First-principles data

[BEEF-vdW on rescaled rev-vdW-DF2 geometries] Ru in place of one Mo atom 0.7 Å below the Mo(111) surface (remark: the same calculation in rev-vdW-DF2 missed its lab check on pure metals): Ru-for-Mo substitution energy vs. solid ruthenium and molybdenum = 0.06 eV, seg. energy (ref. like site at depth 5.2 Å, negative favors this site) = -0.48 eV
[PBEsol on r²SCAN+rVV10 geometries] freestanding anatase (I41/amd) TiO₂ (001) slab with 6 cation layers, (2×2) surface cell of 57 Å², 3 HF adsorbed per side (remark: not checked against measurements; sensitive to the arrangement of H): absolute difference in E_vac between the top and bottom surfaces = 0.00 eV
[LDA] wurtzite AlN with Sr on 4.17% of the cation sites and Zr on 4.17% of the cation sites, stress-free, one quasi-random Al44Sr2Zr2N48 cell, single domain (remark: not checked against measurements): piezoelectric stress constant e33 = 1.84 C m⁻², piezoelectric stress constant e31 = -0.65 C m⁻², piezoelectric stress constant e15 = -0.40 C m⁻², effective piezoelectric stress coefficient e31,f of a clamped film = -1.34 C m⁻²
[LAK on r²SCAN geometries] low-density a-InGaZnO₄ (ρ = 4.75 g/cm³), O atom (bonded to 1 In and 2 Ga; 2.91 Å from the defect) at an O vacancy holding one H (charge -1; as H on metal; the missing O was bonded to 1 In, 1 Ga and 2 Zn; nearest metals Zn at 1.7 Å, Ga at 2.0 Å, Zn at 2.3 Å, In at 2.5 Å and Zn at 3.2 Å) (remark: such values missed their lab check; a learned potential made the glass; it may ionize in a larger cell; metals trap two of the electrons, and in HSE06 such forms are almost never as stable as charge +1): nuclear quadrupole coupling constant C_Q of ¹⁷O = 5.76 MHz
[HSE06 + a hydrogenic model with r²SCAN's band mass] trigonal tellurium (P3₁21), Na interstitial (Naᵢ) (remark: an unsure finite-size correction; a lower state may be missing; spin-orbit coupling matters here, and is left out; this method missed its lab check): (+1/0) defect level above the top of the valence band = 0.72 eV, (+1/0) defect level below the bottom of the conduction band = 0.00 eV
[GGA-PBEsol] wurtzite AlN with Sr on 12.5% of the cation sites and Sn on 12.5% of the cation sites, stress-free, one quasi-random Al36Sr6Sn6N48 cell, single domain (remark: the same calculation in r2SCAN+rVV10 missed its lab check): piezoelectric strain coefficient d33 = 6.5 pm/V, piezoelectric strain coefficient d31 = -3.0 pm/V, piezoelectric strain coefficient d15 = -5.1 pm/V, clamped-film piezoelectric coefficient d33,f along c = 4.38 pm/V
[r²SCAN] alpha-quartz SiO2 (P3221), F on O's site next to Zr on Si's site, charge +1, C1 symmetry, atom: the defect's F, with 1 Si as neighbours: on-site force constant along the stiffest axis (all other atoms fixed) = 35.3 eV/Å², second-largest eigenvalue of the single-atom Hessian (all other atoms frozen) = 3.65 eV/Å², on-site force constant along the softest direction (all other atoms fixed) = 3.34 eV/Å²
[r²SCAN] 4H-silicon carbide, defect pair of a H interstitial and C on the Si site (Hᵢ–C(Si)), 4H polytype, charge 0, Cs symmetry, local vibrational mode: the 3rd highest of 5, a bend or wag of H across its bond to C: harmonic frequency = 1015 cm-1, harmonic LVM frequency (defect carbon as ¹³C instead of ¹²C) = 1014 cm-1, harmonic wavenumber for ¹²C → ¹³C isotopic substitution at a site 1.10 Å from the H atom of the defect = 1005 cm-1
[LDA on r²SCAN+rVV10 geometries] slab model of the orthorhombic Pca21 HfO₂ (111) surface (free-standing, 5 cation layers), c as the polar axis, uptake of 2 H₂O per surface plus transfer of 1 H⁺ from the positive to the negative surface, cell area 45 Å² (remark: not checked against measurements): E_surf (mean of both faces, relative to the crystal and free H2O at 0 K) = 0.25 J/m2, relative energy (references: bulk monoclinic P21/c and free H₂O, 0 K) = 118.6 meV per cation, bulk energy difference ΔE, parent phase minus monoclinic (P21/c) phase = 48.6 meV per cation, reaction energy ΔE_rxn for H₂O uptake (per cell, bare-film reference, negative if downhill) = -7.957 eV
[PBE0-D3(BJ) on r²SCAN+rVV10 geometries] amorphous SiCN:H with a hydrogen content of 21 at.% (simulation cell Si₄₆N₃₂C₂₆H₂₈), reaction Si-N + H2O → Si-OH + H-N of one molecule with one Si-N bond, one representative bond, length 1.81 Å, reacting Si center with 3 N and 1 C neighbors, departing N with 3 Si at 113° and 121° relative to the bond (remark: not checked against measurements; the glass is a bond-switching model; other bonds change too; this glass's gap and easiest reactions may be those of defects): energy of the pre-reaction complex relative to the gas-phase molecule and the bare glass = -0.39 eV
[r²SCAN ΔSCF on r²SCAN+rVV10 geometries] fluorinated α-Al2O3(0001), with 5.1 terminal F and 5.1 bridging F per nm², surface Al atom (bonded to 5 O and F; 3.2 Å below the surface's top heavy atom; one of 14 alike) (remark: its lab check passed, but had no case like this; its calibration, in a metal, may not carry over): Al 2p3/2 core ionization energy (vacuum-level reference, calibrated using one measured peak) = 82.60 eV
[PBE0-D3(BJ) on r²SCAN+rVV10 geometries] Si₂₈B₂₄N₅₄C₈H₁₀ model of amorphous SiBCN with 8 at.% hydrogen, one N2 molecule, at one cell's bottleneck, in a ring of 3 Si, 2 B, 1 C and 4 N atoms, centred 1.17 Å from the nearest atom of the undisturbed glass, closest contact N to N 2.26 Å (remark: not checked against measurements; the glass is a bond-switching model; for the intact gas, which may also react with the glass; counted from a lower form of the glass): overall permeation barrier along the optimal minimum-energy path (MEP) through the glass, referenced to the isolated gas species = 4.10 eV, migration barrier from the lowest-energy site to the highest saddle point on the most favorable path through the glass = 4.30 eV